Relaxed structures from a DFT study of an O vacancy near the interface of amorphous HfO2 on amorphous Al2O3

They can include metastable forms and reference structures, such as a clean host or a free molecule. Learned potentials proposed many of the starting structures, and made any amorphous part.

A periodic cell (Al52Hf40O157), relaxed in r2SCAN:
249
Lattice="11 0 0 0 11 0 0 0 23.3476" pbc="T T T"
Al 7.76 5.737 0.004
Al 3.303 7.167 0.076
O 0.75 4.513 0.16
Hf 0.035 6.548 0.293
Hf 4.704 2.271 0.442
Hf 1.194 9.504 0.354
O 2.416 0.165 0.521
O 9.667 3.078 0.521
O 3.745 5.459 0.565
O 7.116 7.296 0.558
Hf 8.169 1.828 0.832
Hf 4.506 9.998 1.025
Hf 8.059 8.96 1.139
O 1.729 7.616 1.207
O 10.023 8.207 1.176
O 4.419 7.821 1.383
O 8.599 10.967 1.445
O 7.448 5.015 1.619
O 0.977 1.944 1.657
O 5.048 3.735 1.932
Hf 5.34 5.806 1.899
O 6.296 9.829 1.86
O 4.389 1.103 1.986
O 10.171 5.614 2.027
Hf 0.038 3.751 2.173
O 0.827 9.905 2.328
O 7.003 1.734 2.557
Hf 2.311 0.715 2.741
O 3.382 9.916 2.682
O 1.63 4.424 3.03
Hf 2.887 7.981 3.15
Hf 10.637 8.38 3.172
O 8.417 9.049 3.212
Hf 8.421 5.256 3.394
O 3.885 6.261 3.37
Hf 7.311 10.901 3.447
O 9.507 3.448 3.536
O 6.574 6.461 3.526
Hf 5.276 2.607 3.644
O 1.141 7.213 3.76
O 3.47 1.791 4.104
O 9.421 6.966 4.171
O 7.046 3.925 4.343
O 8.964 0.555 4.425
O 1.222 0.858 4.402
O 4.492 4.213 4.577
Hf 2.584 5.073 4.613
Hf 7.492 7.932 4.806
O 6.356 9.716 4.821
O 6.418 1.469 5.022
O 3.25 8.461 5.034
O 10.748 9.165 4.991
Hf 8.368 2.463 5.09
Hf 10.73 0.125 5.469
O 1.824 3.447 5.511
Hf 5.752 5.521 5.584
O 7.785 5.969 5.678
O 5.756 7.516 5.911
Hf 2.607 1.586 6.047
O 10.101 5.026 6.049
O 4.138 0.192 6.131
O 1.405 6.005 6.093
Hf 10.597 7.128 6.062
Hf 4.65 9.222 6.148
O 10.259 2.051 6.204
O 8.598 8.524 6.309
O 3.88 5.601 6.675
O 4.273 2.745 6.821
O 1.422 10.997 6.771
O 8.082 3.178 6.9
Hf 0.619 4.036 7.031
O 7.69 0.822 7.194
Hf 5.628 1.213 7.172
O 0.971 8.177 7.301
O 9.911 10.565 7.351
O 6.315 5.001 7.479
Hf 8.461 5.073 7.463
Hf 2.548 6.888 7.748
Hf 7.946 9.843 7.655
O 1.702 2.399 7.819
O 9.754 6.772 7.839
O 5.864 10.14 7.782
O 3.724 8.628 7.955
Hf 9.297 1.683 8.119
Hf 4.685 4.161 8.294
Hf 0.638 9.928 8.287
O 10.069 3.764 8.413
O 1.636 5.139 8.415
O 5.917 2.535 8.727
O 3.975 0.859 8.841
O 0.043 0.903 9.238
O 8.043 8.671 9.192
O 4.044 5.943 9.316
O 8.339 5.445 9.511
Hf 4.335 9.944 9.536
Hf 2.138 1.6 9.645
O 2.093 10.312 9.715
O 3.331 3.379 9.798
Hf 9.377 7.259 9.818
O 10.877 8.736 9.829
O 8.677 2.248 9.934
O 1.955 7.177 9.912
O 5.756 8.538 10.165
Hf 2.182 5.136 10.356
O 5.918 0.08 10.493
Hf 9.538 4.007 10.48
Hf 5.25 2.068 10.6
O 0.78 3.711 10.599
O 5.583 4.102 10.759
Hf 4.617 7.091 10.897
Hf 7.411 9.73 10.939
O 10.496 5.985 11.006
Hf 10.071 0.705 11.077
Hf 1.422 8.755 11.216
O 3.515 8.812 11.184
O 3.601 1.268 11.373
O 1.16 1.371 11.537
O 8.505 7.968 11.532
O 9.973 2.545 11.996
Al 6.507 4.758 12.032
O 3.209 5.937 12.043
O 6.202 6.53 12.042
O 8.33 0.334 12.101
O 8.228 4.416 12.055
O 10.847 10.039 12.1
Al 0.654 3.025 12.258
O 6.144 2.206 12.579
Al 10.686 6.221 12.747
Al 2.543 1.206 12.761
O 1.074 7.392 12.836
Al 7.522 7.444 12.934
O 6.877 9.177 12.934
Al 7.79 1.655 13.096
O 0.402 4.644 13.157
O 2.101 10.424 13.187
O 2.099 2.89 13.325
O 9.037 6.362 13.565
Al 2.714 6.624 13.642
Al 0.367 10.484 13.739
O 6.564 4.652 13.839
Al 8.346 4.632 13.929
O 3.492 8.204 13.989
O 3.846 0.94 14.107
O 0.096 1.18 14.059
Al 5.423 1.712 14.155
O 8.611 2.822 14.194
Al 3.468 9.981 14.271
O 6.885 0.703 14.43
Al 6.829 9.93 14.509
O 4.34 5.997 14.622
Al 1.484 3.994 14.654
O 6.757 7.339 14.73
Al 10.109 2.263 14.961
O 1.884 5.756 15.043
Al 4.931 7.673 14.983
Al 5.425 4.764 15.146
O 5.173 9.629 15.085
O 10.765 9.67 15.183
O 5.215 2.994 15.37
O 10.849 3.779 15.475
O 8.154 9.325 15.557
O 8.409 5.141 15.777
O 2.823 10.446 15.836
O 2.456 3.04 15.919
Al 8.167 7.448 15.869
Al 3.043 1.223 16.086
O 9.925 7.128 16.191
O 9.588 1.241 16.275
Al 9.302 10.452 16.349
Al 10.156 5.185 16.445
Al 0.039 8.486 16.485
O 4.79 0.831 16.749
O 4.429 7.868 16.697
Al 2.082 6.18 16.779
O 5.882 5.02 16.891
Al 4.29 9.979 16.926
Al 5.453 2.416 17.071
O 1.599 7.888 17.129
Al 7.623 4.635 17.326
O 7.174 2.81 17.362
O 0.596 5.515 17.397
O 7.417 7.29 17.508
O 8.002 0.027 17.63
Al 8.515 1.697 17.585
O 10.325 9.723 17.618
Al 2.501 3.308 17.731
O 2.509 1.492 17.758
O 3.174 5.2 17.761
O 9.492 4.303 17.902
Al 5.715 7.779 17.878
O 5.662 9.538 18.075
O 4.402 3.188 18.341
O 3.014 9.998 18.269
Al 4.872 5.036 18.412
Al 2.11 8.605 18.693
Al 7.059 10.229 18.839
O 1.157 3.545 18.924
O 9.144 2.066 19.15
Al 0.138 5.063 19.09
O 7.603 5.148 19.058
O 5.302 6.65 19.142
Al 10.7 10.374 19.243
Al 2.702 0.477 19.259
Al 8.058 6.948 19.284
O 9.782 6.776 19.505
O 0.873 0.614 19.571
Al 8.802 3.859 19.593
O 7.781 8.83 19.593
O 0.647 8.95 19.644
O 1.155 6.247 19.979
O 3.041 7.923 19.993
O 6.731 0.471 20.103
Al 1.011 2.301 20.19
O 5.319 4.472 20.22
O 2.762 2.005 20.264
Al 3.969 3.235 20.398
O 9.45 10.795 20.391
O 10.258 4.232 20.547
Al 0.02 7.531 20.484
Al 8.29 1.317 20.561
O 3.782 10.661 20.58
Al 2.704 6.322 20.841
O 7.825 3.068 20.854
Al 5.716 6.094 20.977
O 7.278 6.942 20.988
O 2.98 4.539 21.153
Al 3.986 8.898 21.169
Al 5.302 0.308 21.266
Al 7.278 8.661 21.295
O 5.073 2.259 21.409
O 5.694 9.367 21.477
Al 6.384 3.492 21.666
O 4.335 6.968 21.739
O 0.485 2.427 21.898
O 0.059 8.079 22.179
Al 9.541 10.637 22.154
O 8.499 1.038 22.312
Al 10.376 3.879 22.373
O 6.38 5.099 22.404
O 1.94 6.362 22.467
O 8.403 9.32 22.469
O 9.432 5.539 22.734
O 3.141 8.965 22.812
Al 2.506 4.567 22.938
O 0.094 10.957 22.866
O 5.198 0.369 23.038
O 2.838 2.799 23.233
Al 1.35 1.557 23.274
O 6.631 2.721 23.293

A periodic cell (Al52Hf40O157), relaxed in r2SCAN:
249
Lattice="11 0 0 0 11 0 0 0 23.3476" pbc="T T T"
Al 3.303 7.179 0.012
O 0.75 4.535 0.147
Hf 0.044 6.572 0.246
Hf 1.186 9.522 0.325
Hf 4.692 2.332 0.441
O 2.416 0.189 0.516
O 9.667 3.098 0.509
O 3.753 5.469 0.524
O 7.101 7.27 0.649
Hf 8.167 1.859 0.807
Hf 4.51 10.01 0.953
O 10.027 8.232 1.149
Hf 8.054 8.962 1.083
O 1.732 7.627 1.17
O 4.417 7.84 1.319
O 8.586 10.994 1.472
O 7.483 4.983 1.586
O 0.986 1.952 1.668
Hf 5.363 5.841 1.835
O 6.3 9.844 1.805
O 4.394 1.173 2.001
O 5.065 3.778 1.961
O 10.189 5.652 2.015
Hf 0.07 3.781 2.142
O 0.857 9.888 2.335
O 7.052 1.772 2.615
O 3.419 9.941 2.627
Hf 2.341 0.732 2.735
O 1.646 4.415 3.035
Hf 2.895 7.998 3.056
Hf 10.661 8.35 3.133
O 8.427 9.042 3.167
Hf 8.431 5.263 3.327
O 3.905 6.281 3.314
Hf 7.367 10.899 3.373
O 9.537 3.477 3.517
O 6.589 6.457 3.495
Hf 5.285 2.629 3.654
O 1.173 7.198 3.697
O 3.486 1.807 4.135
O 9.409 6.963 4.167
O 7.08 3.966 4.339
O 1.245 0.876 4.418
O 8.957 0.569 4.474
O 4.499 4.215 4.612
Hf 2.604 5.152 4.596
Hf 7.453 7.93 4.727
O 6.354 9.746 4.739
O 3.208 8.537 4.94
Hf 8.379 2.512 5.04
O 10.743 9.167 4.957
O 6.446 1.546 5.141
Hf 10.756 0.11 5.45
O 1.909 3.494 5.549
Hf 5.706 5.545 5.626
O 7.743 6.039 5.749
O 5.755 7.574 5.864
O 1.288 6.02 6.018
Hf 4.628 9.257 6.026
O 4.178 0.244 6.09
Hf 2.627 1.609 6.073
O 10.026 5.042 6.1
Hf 10.489 7.148 6.058
O 10.292 2.091 6.177
O 8.578 8.576 6.226
O 3.795 5.877 6.43
O 1.42 10.997 6.779
O 8.082 3.143 6.911
O 4.346 2.794 7.01
Hf 0.616 4.074 6.978
Hf 5.645 1.217 7.188
O 0.892 8.194 7.249
O 9.892 10.62 7.383
O 7.713 0.793 7.498
O 6.259 4.992 7.507
Hf 8.407 5.083 7.475
Hf 2.497 6.925 7.611
Hf 7.918 9.808 7.581
O 5.874 10.077 7.701
O 1.618 2.388 7.818
O 9.586 6.874 7.846
O 3.688 8.65 7.836
Hf 9.41 1.773 8.068
O 1.558 5.231 8.344
Hf 0.647 9.925 8.301
O 10.06 3.781 8.415
Hf 4.889 4.005 8.629
O 3.895 0.737 8.682
O 6.006 2.336 8.94
O 0.019 0.796 9.329
O 4.144 5.883 9.325
O 8.384 9.226 9.372
Hf 4.315 9.861 9.408
O 8.346 5.445 9.536
Hf 2.245 1.618 9.591
O 3.193 3.481 9.678
O 2.124 10.274 9.711
O 2.06 7.228 9.802
O 10.939 8.658 9.811
Hf 9.392 7.29 9.851
O 8.86 2.124 9.982
O 5.842 8.423 10.041
Hf 2.189 5.2 10.261
Hf 9.583 4.017 10.513
O 5.88 10.917 10.453
O 0.776 3.79 10.569
O 5.628 3.971 10.818
Hf 5.623 1.871 10.893
Hf 4.659 7.046 10.889
O 10.502 6.036 11.003
O 3.611 8.817 11.146
Hf 7.291 9.606 11.097
Hf 10.258 0.807 11.246
O 3.732 1.501 11.25
Hf 1.504 8.725 11.176
O 8.396 7.857 11.512
O 1.308 1.426 11.552
O 8.352 0.224 11.85
O 3.196 5.984 11.969
O 0.014 10.009 12.015
O 10.158 2.652 12.068
O 8.293 4.399 12.075
Al 6.562 4.672 12.101
O 6.209 6.428 12.056
Al 0.859 3.145 12.236
Al 2.766 1.201 12.738
O 6.558 2.072 12.688
Al 10.745 6.243 12.764
O 1.109 7.434 12.799
Al 7.52 7.301 12.997
O 6.837 9.065 13.006
O 0.653 4.751 13.102
O 2.098 10.567 13.345
Al 8.259 1.33 13.36
O 2.193 2.839 13.409
O 4.333 0.601 13.586
O 9.087 6.314 13.579
Al 2.734 6.636 13.605
O 10.069 0.747 13.717
Al 0.32 10.441 13.749
O 6.617 4.53 13.895
Al 8.419 4.505 14.02
O 3.539 8.223 13.988
Al 5.692 1.522 14.17
O 8.753 2.777 14.328
Al 3.59 10.057 14.304
O 4.389 5.852 14.434
O 7.1 0.461 14.524
Al 1.525 4.12 14.706
O 6.753 7.285 14.744
Al 6.834 9.701 14.666
Al 10.383 2.106 15.031
Al 4.89 7.523 15
Al 5.371 4.579 15.13
O 1.957 5.887 15.064
O 10.854 9.578 15.188
O 5.181 9.505 15.306
O 5.255 2.743 15.403
O 10.839 3.886 15.377
O 8.229 9.164 15.615
O 8.424 5.204 15.821
O 3.11 10.925 15.787
Al 8.194 7.29 15.903
Al 2.013 1.398 16.048
O 2.464 3.298 16
O 9.964 7.086 16.241
O 9.625 1.177 16.328
Al 9.282 10.4 16.39
Al 10.261 5.228 16.471
Al 0.063 8.442 16.519
O 4.268 7.298 16.655
Al 2.335 6.291 16.814
O 5.832 4.886 16.874
Al 4.295 10.372 17.038
Al 5.51 2.381 17.189
O 1.637 7.945 17.162
Al 7.612 4.672 17.331
O 7.253 2.859 17.366
O 0.761 5.545 17.363
O 5.381 0.697 17.496
O 7.317 7.19 17.474
Al 8.508 1.654 17.573
O 10.351 9.696 17.628
O 7.997 10.977 17.623
O 2.54 1.599 17.746
Al 2.569 3.425 17.783
Al 5.569 7.629 17.797
O 9.624 4.423 17.974
O 3.206 5.208 17.96
O 5.428 9.329 18.018
O 2.904 10.116 18.203
O 4.437 3.181 18.438
Al 4.922 4.993 18.477
Al 6.732 10.35 18.65
Al 2.095 8.69 18.698
O 1.192 3.56 18.951
Al 0.191 5.045 19.021
O 9.127 2.079 19.138
O 7.607 5.154 19.061
Al 2.671 0.555 19.247
O 5.325 6.607 19.178
Al 10.682 10.405 19.23
Al 7.952 7.041 19.263
O 0.838 0.677 19.533
O 9.662 7.005 19.531
O 7.53 8.93 19.476
Al 8.824 3.879 19.591
O 0.673 9.03 19.698
O 3.054 7.944 19.939
O 1.078 6.293 19.974
O 6.681 0.477 20.111
Al 0.991 2.335 20.204
O 2.742 2.014 20.317
O 5.352 4.472 20.294
Al 3.969 3.24 20.4
O 9.437 10.8 20.39
Al 8.255 1.306 20.533
O 10.279 4.256 20.549
Al 10.971 7.602 20.467
O 3.781 10.674 20.528
Al 2.668 6.337 20.769
O 7.843 3.082 20.871
Al 5.716 6.133 20.997
O 7.244 7.037 21.009
O 2.967 4.563 21.117
Al 3.971 8.921 21.14
Al 7.22 8.783 21.194
Al 5.269 0.354 21.269
O 5.062 2.287 21.439
O 5.638 9.416 21.594
Al 6.386 3.53 21.652
O 4.311 6.999 21.718
O 0.472 2.438 21.913
Al 9.533 10.65 22.136
O 0.069 8.128 22.183
O 8.472 1.039 22.311
Al 10.371 3.896 22.352
O 6.388 5.139 22.426
O 1.931 6.377 22.425
O 8.372 9.336 22.433
O 9.438 5.569 22.721
O 3.102 8.991 22.775
Al 2.5 4.592 22.895
O 0.071 10.982 22.885
O 5.172 0.441 23.046
O 2.822 2.831 23.231
Al 1.348 1.578 23.274
O 6.627 2.763 23.306
Al 7.777 5.76 23.337

A periodic cell (Al52Hf40O157, charge +2), relaxed in r2SCAN:
249
Lattice="11 0 0 0 11 0 0 0 23.3476" pbc="T T T"
Al 3.351 7.167 0.08
O 0.784 4.517 0.156
Hf 0.084 6.554 0.288
Hf 4.733 2.273 0.436
Hf 1.244 9.509 0.354
O 2.463 0.173 0.539
O 9.695 3.09 0.523
O 3.79 5.455 0.568
O 7.146 7.272 0.572
Hf 8.203 1.84 0.832
Hf 4.545 9.998 1.022
Hf 8.093 8.939 1.111
O 1.771 7.62 1.215
O 10.064 8.209 1.179
O 4.456 7.818 1.391
O 8.613 10.973 1.473
O 7.492 4.999 1.597
O 1.007 1.941 1.669
O 6.338 9.808 1.848
O 5.089 3.732 1.946
Hf 5.391 5.803 1.871
O 4.447 1.115 2.006
O 10.212 5.628 2.023
Hf 0.087 3.757 2.154
O 0.88 9.903 2.343
O 7.09 1.76 2.633
Hf 2.348 0.708 2.743
O 3.438 9.917 2.696
O 1.679 4.419 3.022
Hf 2.933 7.978 3.133
Hf 10.689 8.37 3.162
O 8.467 9.049 3.196
Hf 8.469 5.28 3.35
O 3.952 6.266 3.391
Hf 7.379 10.884 3.395
O 9.556 3.48 3.534
O 6.62 6.476 3.494
Hf 5.298 2.602 3.648
O 1.188 7.2 3.749
O 3.491 1.784 4.122
O 9.461 6.98 4.176
O 7.078 3.965 4.321
O 1.243 0.859 4.412
O 8.967 0.559 4.487
O 4.513 4.194 4.591
Hf 2.618 5.096 4.592
Hf 7.504 7.94 4.754
O 6.379 9.748 4.789
Hf 8.392 2.506 5.029
O 3.248 8.451 5.04
O 10.784 9.162 5.005
O 6.444 1.545 5.144
Hf 10.759 0.12 5.467
O 1.861 3.476 5.535
Hf 5.774 5.54 5.536
O 7.807 6.006 5.667
O 5.778 7.542 5.878
Hf 2.609 1.598 6.045
O 4.141 0.214 6.15
O 10.13 5.093 6.107
O 1.431 6.029 6.08
Hf 10.62 7.167 6.072
Hf 4.666 9.249 6.088
O 10.315 2.085 6.181
O 8.582 8.588 6.264
O 3.911 5.629 6.65
O 1.413 0.009 6.806
O 4.252 2.757 6.861
O 8.148 3.185 6.872
Hf 0.667 4.101 7.026
Hf 5.644 1.256 7.166
O 0.992 8.181 7.314
O 6.345 5 7.43
Hf 8.465 5.118 7.441
O 9.892 10.639 7.391
O 7.718 0.845 7.485
Hf 7.923 9.858 7.583
Hf 2.612 6.912 7.699
O 5.882 10.133 7.737
O 1.632 2.406 7.846
O 9.647 6.914 7.837
O 3.761 8.651 7.929
Hf 9.421 1.796 8.063
Hf 4.74 4.176 8.288
Hf 0.631 9.923 8.312
O 10.072 3.816 8.419
O 1.631 5.231 8.425
O 5.95 2.558 8.737
O 3.986 0.887 8.837
O 4.105 5.937 9.291
O 10.982 0.805 9.361
O 8.404 9.315 9.389
O 8.338 5.508 9.493
Hf 4.34 9.974 9.476
Hf 2.138 1.601 9.631
O 2.117 10.332 9.686
O 3.349 3.373 9.772
Hf 9.384 7.335 9.845
O 10.991 8.624 9.823
O 8.864 2.148 9.987
O 2.164 7.223 9.981
O 5.815 8.539 10.11
Hf 2.27 5.147 10.333
O 5.919 0.101 10.459
O 0.832 3.765 10.538
Hf 9.52 4.078 10.478
Hf 5.209 2.087 10.594
O 5.554 4.097 10.746
Hf 4.545 7.149 10.879
O 10.451 6.028 11
Hf 7.262 9.711 11.073
Hf 1.488 8.79 11.235
O 3.597 8.939 11.21
Hf 10.183 0.898 11.299
O 3.568 1.272 11.36
O 1.182 1.453 11.545
O 8.359 7.917 11.483
O 8.3 0.367 11.998
O 8.155 4.427 12.004
Al 6.437 4.792 12.018
O 6.117 6.554 12.042
O 10.832 9.996 11.987
O 10.078 2.791 12.077
O 3.237 5.943 12.061
Al 0.774 3.192 12.221
O 6.051 2.152 12.588
Al 10.718 6.264 12.745
Al 2.535 1.161 12.767
O 1.073 7.46 12.836
Al 7.47 7.386 12.96
O 6.849 9.155 12.988
Al 7.663 1.576 13.107
O 0.661 4.793 13.079
O 2.02 10.403 13.186
O 2.007 2.774 13.443
O 9.039 6.328 13.523
O 10.647 0.965 13.727
Al 2.692 6.59 13.676
Al 0.264 10.329 13.683
O 6.505 4.661 13.814
Al 8.284 4.608 13.895
O 3.455 8.185 14.009
O 3.822 0.851 14.061
O 8.482 2.789 14.138
Al 5.359 1.658 14.187
Al 3.409 9.96 14.288
O 6.831 0.637 14.424
O 4.3 5.979 14.648
Al 6.793 9.871 14.597
Al 1.486 3.991 14.693
O 6.737 7.337 14.74
Al 10.02 2.201 14.784
Al 4.886 7.651 15.027
Al 5.384 4.735 15.146
O 1.851 5.744 15.112
O 5.126 9.601 15.115
O 10.765 9.591 15.179
O 10.774 3.749 15.271
O 5.166 2.968 15.366
O 8.153 9.312 15.6
O 8.339 5.144 15.739
O 2.764 10.429 15.85
Al 8.155 7.407 15.896
O 2.394 3.009 15.975
Al 2.978 1.182 16.165
O 9.677 1.249 16.206
O 9.906 7.064 16.201
Al 10.081 5.039 16.409
Al 9.293 10.48 16.381
Al 0.001 8.44 16.514
O 4.735 0.812 16.718
O 4.428 7.872 16.746
Al 1.974 6.123 16.847
O 5.847 4.985 16.889
Al 4.287 9.952 16.931
Al 5.415 2.376 17.082
O 1.547 7.824 17.191
Al 7.57 4.516 17.277
O 7.106 2.728 17.383
O 0.474 5.385 17.438
O 7.408 7.299 17.517
O 8.081 0.142 17.627
Al 8.682 1.873 17.553
O 9.334 3.856 17.637
O 10.334 9.717 17.622
O 2.492 1.473 17.823
Al 2.505 3.283 17.784
O 3.119 5.184 17.8
Al 5.732 7.806 17.916
O 5.708 9.576 18.051
O 3.034 9.985 18.28
O 4.372 3.177 18.353
Al 4.844 5.036 18.406
Al 2.137 8.588 18.707
Al 7.125 10.279 18.789
O 1.196 3.536 18.997
O 7.769 5.142 18.96
O 5.31 6.632 19.143
O 9.242 2.002 19.21
Al 0.267 5.079 19.207
Al 8.127 6.949 19.244
Al 10.716 10.371 19.247
Al 2.731 0.446 19.31
Al 8.848 3.79 19.548
O 9.854 6.786 19.502
O 7.819 8.85 19.547
O 0.906 0.582 19.623
O 0.685 8.963 19.654
O 1.237 6.295 20
O 3.099 7.939 20.006
O 6.774 0.461 20.111
Al 1.044 2.257 20.222
O 5.386 4.454 20.191
O 2.796 1.984 20.314
Al 4.008 3.221 20.4
O 9.481 10.752 20.419
O 10.27 4.265 20.511
Al 0.063 7.563 20.498
Al 8.332 1.287 20.572
O 3.835 10.652 20.593
O 7.87 3.056 20.843
Al 2.788 6.343 20.86
O 7.323 6.946 20.938
Al 5.763 6.09 20.957
O 3.044 4.551 21.152
Al 7.33 8.674 21.245
Al 4.043 8.903 21.18
Al 5.357 0.3 21.272
O 5.114 2.258 21.421
O 5.747 9.364 21.499
Al 6.43 3.486 21.652
O 4.392 6.967 21.75
O 0.495 2.44 21.909
O 0.115 8.099 22.195
Al 9.589 10.626 22.169
O 8.539 1.026 22.333
Al 10.396 3.888 22.365
O 6.43 5.098 22.383
O 1.989 6.364 22.474
O 8.445 9.301 22.465
O 9.48 5.547 22.723
O 3.188 8.967 22.823
Al 2.546 4.568 22.934
O 0.137 10.969 22.891
O 5.237 0.374 23.048
O 2.862 2.8 23.239
Al 1.375 1.559 23.281
O 6.666 2.727 23.304
Al 7.804 5.729 23.332

A periodic cell (Al52Hf40O157, charge +2), relaxed in r2SCAN:
249
Lattice="11 0 0 0 11 0 0 0 23.3476" pbc="T T T"
Al 3.335 7.16 0.071
O 0.774 4.511 0.16
Hf 0.071 6.55 0.27
Hf 4.722 2.263 0.442
Hf 1.229 9.501 0.358
O 2.451 0.165 0.545
O 9.69 3.085 0.525
O 3.771 5.45 0.571
O 7.156 7.292 0.561
Hf 8.198 1.839 0.833
Hf 4.543 9.986 1.022
Hf 8.104 8.949 1.114
O 1.762 7.612 1.213
O 10.079 8.225 1.17
O 4.45 7.811 1.382
O 8.612 10.978 1.481
O 7.483 5.01 1.593
O 0.998 1.934 1.669
O 6.338 9.807 1.846
O 5.08 3.728 1.948
Hf 5.38 5.793 1.866
O 4.443 1.107 2.01
O 10.205 5.634 2.025
Hf 0.082 3.757 2.15
O 0.884 9.893 2.352
O 7.088 1.761 2.639
Hf 2.341 0.699 2.742
O 3.441 9.911 2.698
O 1.674 4.411 3.021
Hf 2.932 7.973 3.127
Hf 10.695 8.346 3.159
O 8.468 9.044 3.195
Hf 8.463 5.28 3.344
O 3.952 6.262 3.389
Hf 7.375 10.882 3.395
O 9.549 3.481 3.531
O 6.614 6.475 3.494
Hf 5.291 2.599 3.652
O 1.196 7.18 3.75
O 3.485 1.778 4.122
O 9.458 6.975 4.179
O 7.073 3.965 4.322
O 1.236 0.856 4.411
O 8.961 0.555 4.49
O 4.505 4.192 4.59
Hf 2.608 5.099 4.588
Hf 7.501 7.938 4.753
O 6.377 9.745 4.789
Hf 8.388 2.505 5.025
O 3.246 8.446 5.036
O 10.788 9.152 4.998
O 6.439 1.546 5.147
Hf 10.754 0.11 5.462
O 1.859 3.474 5.533
Hf 5.771 5.539 5.529
O 7.804 6.006 5.67
O 5.776 7.54 5.879
Hf 2.603 1.592 6.04
O 10.125 5.093 6.114
O 1.423 6.027 6.085
Hf 10.61 7.165 6.077
Hf 4.662 9.245 6.085
O 4.138 0.21 6.151
O 10.316 2.082 6.177
O 8.583 8.588 6.262
O 3.907 5.626 6.648
O 1.411 0.002 6.801
O 4.246 2.75 6.853
O 8.15 3.182 6.871
Hf 0.666 4.094 7.024
Hf 5.64 1.253 7.167
O 0.984 8.179 7.318
O 6.339 4.994 7.424
Hf 8.459 5.116 7.444
O 9.892 10.638 7.392
O 7.714 0.842 7.482
Hf 7.922 9.856 7.582
Hf 2.604 6.911 7.7
O 5.88 10.127 7.737
O 1.639 2.399 7.849
O 9.639 6.915 7.843
O 3.759 8.647 7.927
Hf 9.416 1.796 8.056
Hf 4.723 4.177 8.267
Hf 0.634 9.923 8.311
O 10.075 3.813 8.421
O 1.652 5.208 8.417
O 5.943 2.568 8.732
O 3.993 0.88 8.837
O 4.114 5.94 9.29
O 10.993 0.807 9.352
O 8.405 9.322 9.391
O 8.339 5.503 9.498
Hf 4.35 9.965 9.473
Hf 2.157 1.595 9.63
O 2.124 10.329 9.686
O 3.356 3.372 9.772
O 10.982 8.64 9.832
Hf 9.382 7.337 9.851
O 8.86 2.144 9.977
O 2.136 7.211 9.958
O 5.829 8.537 10.11
Hf 2.277 5.147 10.329
O 5.927 0.103 10.459
Hf 9.532 4.076 10.479
Hf 5.226 2.099 10.597
O 0.823 3.793 10.565
O 5.56 4.102 10.775
Hf 4.579 7.133 10.877
O 10.446 6.041 11.008
Hf 7.27 9.72 11.078
Hf 1.494 8.777 11.228
O 3.602 8.913 11.193
Hf 10.201 0.889 11.274
O 3.588 1.281 11.366
O 1.196 1.461 11.546
O 8.367 7.931 11.491
O 8.33 0.358 12.008
O 8.186 4.434 12.018
Al 6.465 4.786 12.036
O 6.14 6.55 12.048
O 10.861 10.013 12.009
O 10.072 2.759 12.06
O 3.243 5.948 12.051
Al 0.76 3.19 12.241
O 6.096 2.158 12.586
Al 2.556 1.186 12.775
Al 10.718 6.272 12.752
O 1.089 7.454 12.832
Al 7.482 7.393 12.967
O 6.839 9.157 12.989
Al 7.713 1.588 13.109
O 0.596 4.776 13.12
O 2.054 10.426 13.2
O 2.03 2.807 13.435
O 9.044 6.354 13.538
Al 2.725 6.603 13.667
Al 0.303 10.364 13.698
O 10.713 1.004 13.794
O 6.541 4.664 13.829
Al 8.318 4.615 13.914
O 3.483 8.201 14.003
O 3.853 0.879 14.073
Al 5.399 1.676 14.183
O 8.524 2.797 14.151
Al 3.439 9.977 14.295
O 6.866 0.646 14.427
O 4.336 5.985 14.63
Al 6.808 9.882 14.595
Al 1.497 4.003 14.71
O 6.752 7.333 14.745
Al 10.042 2.216 14.848
Al 4.909 7.656 15.02
O 1.9 5.758 15.09
O 5.149 9.606 15.136
Al 5.418 4.749 15.157
O 10.782 9.607 15.184
O 10.803 3.749 15.348
O 5.202 2.98 15.367
O 8.175 9.297 15.572
O 8.393 5.138 15.749
Al 8.177 7.406 15.888
O 2.801 10.454 15.857
O 2.438 3.026 15.97
Al 3.03 1.213 16.159
O 9.638 1.237 16.241
O 9.936 7.085 16.197
Al 10.148 5.134 16.426
Al 9.323 10.444 16.352
Al 0.043 8.447 16.512
O 4.787 0.829 16.734
O 4.425 7.837 16.734
Al 2.085 6.16 16.827
O 5.884 4.994 16.896
Al 4.297 9.971 16.944
Al 5.462 2.408 17.08
O 1.597 7.857 17.168
O 7.183 2.781 17.343
Al 7.629 4.599 17.316
O 0.592 5.439 17.388
O 7.424 7.271 17.513
O 8.039 0.041 17.614
Al 8.573 1.719 17.568
O 10.347 9.716 17.618
O 2.527 1.489 17.817
Al 2.521 3.306 17.78
O 9.458 4.205 17.832
O 3.183 5.185 17.804
Al 5.73 7.775 17.901
O 5.693 9.54 18.064
O 3.036 9.993 18.285
O 4.422 3.174 18.362
Al 4.895 5.025 18.433
Al 2.134 8.598 18.71
Al 7.098 10.231 18.825
O 1.178 3.535 18.961
O 7.635 5.132 19.046
Al 0.178 5.057 19.116
O 9.167 2.046 19.158
O 5.329 6.639 19.162
Al 10.723 10.368 19.244
Al 2.728 0.461 19.303
Al 8.086 6.928 19.28
O 9.818 6.752 19.482
O 0.899 0.595 19.604
Al 8.821 3.836 19.581
O 7.802 8.817 19.581
O 0.666 8.945 19.647
O 1.192 6.249 19.975
O 3.073 7.921 20.005
O 6.761 0.457 20.107
Al 1.036 2.281 20.212
O 5.354 4.458 20.233
O 2.786 1.992 20.308
Al 3.997 3.221 20.415
O 9.47 10.784 20.39
O 10.269 4.236 20.536
Al 0.041 7.524 20.474
Al 8.313 1.306 20.567
O 3.818 10.649 20.596
Al 2.738 6.319 20.842
O 7.857 3.06 20.869
Al 5.745 6.089 20.984
O 7.318 6.931 20.998
O 3.012 4.536 21.159
Al 4.022 8.889 21.18
Al 5.34 0.296 21.275
Al 7.312 8.657 21.285
O 5.104 2.249 21.427
O 5.729 9.358 21.5
Al 6.411 3.487 21.671
O 4.366 6.964 21.752
O 0.496 2.425 21.911
Al 9.584 10.635 22.145
O 0.085 8.072 22.171
O 8.534 1.03 22.326
Al 10.393 3.877 22.363
O 6.398 5.094 22.417
O 1.969 6.358 22.468
O 8.443 9.317 22.463
O 9.468 5.539 22.726
O 3.169 8.963 22.822
Al 2.532 4.56 22.937
O 0.129 10.955 22.878
O 5.227 0.366 23.05
O 2.855 2.793 23.244
Al 1.371 1.552 23.281
O 6.653 2.718 23.315
Al 7.794 5.741 23.324
